Calculated properties

Within PBEsol on HSE06 geometries, the Y-O pair (Y(La)–O(i)) in hexagonal lanthana (charge -1, spin 1/2, about Cs symmetry, nucleus: La with 8 O at 2.37 to 3.21 Å, 2.39 Å from the atom with the most spin, mean of 2 alike) (remark: this charge is never the stable one; the isotropic part lacks core polarization) is found to have an isotropic ¹³⁹La hyperfine coupling a of -14.3 MHz and an axial ¹³⁹La hyperfine coupling b (A∥ = a + 2b) of -0.74 MHz.
Within r2SCAN on HSE06 geometries, La on Hf's site next to Y on Hf's site in HfO2 [Pca21] (charge -1, spin 1/2, about C1 symmetry, nucleus: La with 8 O at 2.29 to 3.08 Å, part of the defect, 2.29 Å from the atom with the most spin) (remark: this charge is never the stable one; the electron may be partly the host's own; the isotropic part lacks core polarization) is found to have an isotropic ¹³⁹La hyperfine coupling a of 157 MHz and an axial ¹³⁹La hyperfine coupling b (A∥ = a + 2b) of 57.7 MHz.